- normal-density amorphous SiO$_{2}$ generated by bond switching, one CO molecule, at one cell's bottleneck, in a ring of 7 Si and 7 O atoms, centred 2.18 Å from the nearest atom of the undisturbed glass, closest contact C to O 2.46 Å: r2SCAN+rVV10 (remark: the glass is a bond-switching model) length of the hop over the barrier 6.9 Å, largest net move of an atom of the glass in the hop over the barrier 0.1 Å, barrier of that single hop from its shallower side (at coarser settings) 1.08 eV, barrier of that single hop from its deeper side (at coarser settings) 1.24 eV